r2SCAN meta-GGA gives tetragonal SrRh2O4 (I41, #80) an electrons per atom (filled shells, Rh 4d) of 7.3, a band centre from the Fermi level (filled shells, Rh 4d) of -2.93 eV, an electrons per atom (filled shells, O 2p) of 4.9 and a band centre from the Fermi level (filled shells, O 2p) of -3.89 eV.
r2SCAN meta-GGA gives LaHf2F11 (Ibam) an electrons per atom (filled shells, F 2p) of 5.5 and a band centre from the valence band top (filled shells, F 2p) of -1.48 eV.
r2SCAN+rVV10 predicts that tetragonal Sr4Pd (I4/mmm, #139) has an electrons per atom (filled shells, Pd 4d) of 9.7 and a band centre from the Fermi level (filled shells, Pd 4d) of -2.98 eV.
r2SCAN meta-GGA predicts that monoclinic Sr2Pt6GaGe (C2/m, #12) has an electrons per atom (filled shells, Ge 4s) of 1.4, a band centre from the Fermi level (filled shells, Ge 4s) of -9.65 eV, an electrons per atom (filled shells, Ge 4p) of 2.9 and a band centre from the Fermi level (filled shells, Ge 4p) of -4.04 eV.
r2SCAN meta-GGA predicts that La2Pd12Si7 (P-3) has an electrons per atom (filled shells, La 5d) of 2.2, a band centre from the Fermi level (filled shells, La 5d) of -2.90 eV, an electrons per atom (filled shells, La 4f) of 0.2, a band centre from the Fermi level (filled shells, La 4f) of -2.37 eV, an electrons per atom (filled shells, Pd 4d) of 9.2 and a band centre from the Fermi level (filled shells, Pd 4d) of -3.85 eV.
r2SCAN+rVV10 gives hexagonal Na3Ba3AsP2 (P-62m, #189) an electrons per atom (filled shells, Ba 5p) of 6.0, a band centre from the valence band top (filled shells, Ba 5p) of -13.18 eV, an electrons per atom (filled shells, As 4s) of 1.8, a band centre from the valence band top (filled shells, As 4s) of -9.27 eV, an electrons per atom (filled shells, As 4p) of 4.8 and a band centre from the valence band top (filled shells, As 4p) of -1.24 eV.
r2SCAN+rVV10 predicts that triclinic C17H16N2O3 (P-1, #2) has an electrons per atom (filled shells, N 2p) of 2.8 and a band centre from the valence band top (filled shells, N 2p) of -6.77 eV.
r2SCAN+rVV10 gives rhombohedral Zr3TaTe8 (R-3m, #166) an electrons per atom (filled shells, Zr 4d) of 2.9, an electrons per atom (filled shells, Ta 5d) of 3.9, a band centre from the Fermi level (filled shells, Ta 5d) of -2.96 eV, an electrons per atom (filled shells, Te 5s) of 1.8, a band centre from the Fermi level (filled shells, Te 5s) of -11.26 eV and an electrons per atom (filled shells, Te 5p) of 4.3.
r2SCAN+U+rVV10 gives trigonal RbTlWCl6 (P-31c, #163) an electrons per atom (filled shells, Cl 3p) of 5.5 and a band centre from the valence band top (filled shells, Cl 3p) of -2.54 eV.
r2SCAN meta-GGA gives Sc5PTe4 (R-3m) an electrons per atom (filled shells, Sc 3d) of 1.9, a band centre from the Fermi level (filled shells, Sc 3d) of -2.86 eV, an electrons per atom (filled shells, P 3p) of 4.1, a band centre from the Fermi level (filled shells, P 3p) of -3.53 eV, an electrons per atom (filled shells, Te 5s) of 1.7 and a band centre from the Fermi level (filled shells, Te 5s) of -12.81 eV.
r2SCAN meta-GGA gives monoclinic Mg2Ti3VS8 (Cm, #8) an electrons per atom (filled shells, Ti 3d) of 2.6, a band centre from the Fermi level (filled shells, Ti 3d) of -3.08 eV, an electrons per atom (filled shells, V 3d) of 3.7, a band centre from the Fermi level (filled shells, V 3d) of -1.63 eV, an electrons per atom (filled shells, S 3p) of 4.9 and a band centre from the Fermi level (filled shells, S 3p) of -3.79 eV.
r2SCAN meta-GGA predicts that cubic NdIr2 (Fd-3m, #227) has an electrons per atom (filled shells, Nd 5d) of 2.3, a band centre from the Fermi level (filled shells, Nd 5d) of -2.96 eV, an electrons per atom (filled shells, Ir 5d) of 7.9 and a band centre from the Fermi level (filled shells, Ir 5d) of -2.80 eV.
r2SCAN+U gives triclinic MgCr2(PO4)2 (P-1, #2) an electrons per atom (filled shells, Cr 3d) of 4.4, a band centre from the valence band top (filled shells, Cr 3d) of -2.01 eV, an electrons per atom (filled shells, P 3p) of 1.1, a band centre from the valence band top (filled shells, P 3p) of -7.77 eV, an electrons per atom (filled shells, O 2p) of 5.1 and a band centre from the valence band top (filled shells, O 2p) of -5.62 eV.
r2SCAN meta-GGA predicts that tetragonal TiRhGa5 (P4/mmm, #123) has an electrons per atom (filled shells, Ga 4p) of 2.1 and a band centre from the Fermi level (filled shells, Ga 4p) of -4.36 eV.
r2SCAN+U predicts that tetragonal LaNiO3 (I4/mcm, #140) has an electrons per atom (filled shells, La 5d) of 1.1, a band centre from the Fermi level (filled shells, La 5d) of -3.23 eV, an electrons per atom (filled shells, La 4f) of 0.2, a band centre from the Fermi level (filled shells, La 4f) of -2.32 eV, an electrons per atom (filled shells, Ni 3d) of 8.0 and a band centre from the Fermi level (filled shells, Ni 3d) of -3.83 eV.
r2SCAN+rVV10 predicts that monoclinic Tl6I3ClF2 (C2/m, #12) has an electrons per atom (filled shells, Tl 6s) of 1.9, a band centre from the valence band top (filled shells, Tl 6s) of -4.27 eV, an electrons per atom (filled shells, Tl 6p) of 0.7, a band centre from the valence band top (filled shells, Tl 6p) of -3.13 eV, an electrons per atom (filled shells, I 5p) of 5.2 and a band centre from the valence band top (filled shells, I 5p) of -1.89 eV.